DFT results

[DFT-PBEsol] molybdenum rhenium selenide MoReSe4, 2D sheet: average nearest-neighbor distance ⟨dNN⟩ = 2.502 Å, geometric thickness (center to center of the outermost atoms) = 3.585 Å, a-axis length = 3.184 Å, b-axis length = 5.680 Å, average of the 3 shortest interatomic distances from the Se site = 2.523 Å